Simulation summary

formula & space group & system & functional & result \\
\hline
M-fergusonite LuNbO4 & - & point defect Ru_Nb, 12.5% Ru doping & HSE06 & computed largest Eg near the Fermi energy 2.160 eV; computed highest occupied to lowest unoccupied eigenvalue gap 2.160 eV; net magnetic moment of the simulation cell (spin only) 1 Bohr magnetons; largest local spin magnetic moment μ_spin 0.557 Bohr magnetons \\
HfTi2SiC4 & P3m1, no. 156 & point defect In_Ti (site 1 of 2), 1/8 substitution & LDA & computed largest Eg near the Fermi energy 1.054 eV; computed highest occupied to lowest unoccupied eigenvalue gap 0.000 eV \\